At the HSE06 hybrid DFT level, a (001)-oriented surface of Rb<sub>2</sub>PdH<sub>2</sub> (space group I4/mmm, #139) (6.3 Å thick layer) (remark: doubtful) shows a calculated bandgap energy of 1.58 eV.
According to DFT (PBEsol), NaHgSe (space group C2/m, #12) (remark: doubtful: it relaxed to a cell whose proportions differ from the given one's by over 8%) has a lowest zone-centre optic mode frequency (negative when imaginary) of 41.01 1/cm.
At the DFT (PBEsol) level, a neutral Al vacancy (next to 2 As and 2 Sb) in Al4As3Sb (space group I212121) (32-atom cell) shows a calculated largest gap near E<sub>F</sub> of 0.638 eV and a calculated highest occupied to lowest unoccupied eigenvalue gap of 0.000 eV.
At the BEEF-vdW level, a slab model of the (100) surface of Ti<sub>5</sub>Sn (slab thickness of about 8 Å) shows a calculated bandgap energy of 0.00 eV.